{"formula": "Pt(111) (clean surface)", "case": "tricarbonyl(trimethylenemethane)ruthenium adsorbed on a full inhibitor layer of butylphosphonic acid (bound by BuPO3H2 → PC4H10O3* + ½ H2; 4.8 per nm²), less one molecule per cell,, cell footprint 1.67 nm²", "xc": "r²SCAN+rVV10", "remark": "the reference layer relaxed to a lower form", "shortest H–O distance between the molecule and an inhibitor (H in the molecule, O in the inhibitor) [Å]": 2.38, "Δz of the precursor's Ru from the undisturbed layer's top heavy atom, positive above it [Å]": 2.0, "Bader charge of the adsorbate [e]": 0.00}
{"formula": "amorphous MoO3 with 4.1 OH/nm² (model of the native oxide on Mo)", "case": "bis(ethylcyclopentadienyl)ruthenium adsorbed on a full inhibitor layer of acetic acid (bound by AcOH + OH* → C2H3O2* + H2O; 4.1 per nm²), cell footprint 1.46 nm²", "xc": "r²SCAN+rVV10", "remark": "a structure isn't fully relaxed; its electronic state is in doubt; one patch of a glass that a learned potential made; the reference layer relaxed to a lower form", "shortest H–O distance between the molecule and an inhibitor (H in the molecule, O in the inhibitor) [Å]": 2.56, "Δz of the precursor's Ru from the undisturbed layer's top heavy atom, positive above it [Å]": 1.6, "Bader charge of the adsorbate [e]": 0.11}
{"formula": "a-SiO2 with a surface OH coverage of 4.1 per nm²", "case": "bis(cyclopentadienyl)dihydridomolybdenum adsorbed on a full inhibitor layer of acetic acid (bound by AcOH + OH* → C2H3O2* + H2O; 3.4 per nm²), cell footprint 1.45 nm²", "xc": "r²SCAN+rVV10", "remark": "one patch of a glass that a learned potential made; the slab has a lower form", "shortest H–O distance between the molecule and an inhibitor (H in the molecule, O in the inhibitor) [Å]": 2.52, "Δz of the precursor's Mo from the undisturbed layer's top heavy atom, positive above it [Å]": 0.7, "Bader charge of the adsorbate [e]": 0.02}
{"formula": "a-Si3N4 with 4.3 NH2/nm² and 4.3 NH/nm²", "case": "bis(ethylcyclopentadienyl)ruthenium adsorbed on a full inhibitor layer of (3-aminopropyl)triethoxysilane (bound by APTES → SiC9H22NO3* + H*; 1.7 per nm²), cell footprint 1.16 nm²", "xc": "r²SCAN+rVV10", "remark": "one patch of a glass that a learned potential made; the reference layer relaxed to a lower form; the slab has a lower form", "shortest H–O distance between the molecule and an inhibitor (H in the molecule, O in the inhibitor) [Å]": 2.30, "Δz of the precursor's Ru from the undisturbed layer's top heavy atom, positive above it [Å]": -0.6, "Bader charge of the adsorbate [e]": 0.03}